Computed values

compound; symmetry; case; method; strain energy Es [meV/atom]; uniaxial stress (tension positive) [GPa]
SrCaSTe; No. 160; +1% uniaxial deformation along [0001]; MACE-MPA-0 (machine-learned potential); 0.495; 0.527